DFT results

Crystal; Space group; Functional; Result
Rb5Au2Te; I4/mcm; r²SCAN; formation energy -0.61 eV per atom
FrRb2Ga9; I-4m2; r2SCAN shifted to the HSE06 gap; "refractive index at 589 nm (across c) 4.17; refractive index at 589 nm (along c) 5.49"
ordered RbI0.625Br0.375; R-3m; r2SCAN+rVV10; theoretical least direct gap with spin-orbit coupling 4.05 eV
NiPd3Zn12; P4/mmm; r²SCAN; bulk modulus 132 GPa